AgCu3Al2 [Cmmm] by r2SCAN → density ρ 7.272 g/cc, average nearest-neighbor distance ⟨d_NN⟩ 2.605 Å, cell parameter a 3.833 Å, unit-cell parameter b 11.65 Å, unit cell dimension c 3.605 Å, mean distance d_avg of the 12 nearest atoms from the Ag site 2.688 Å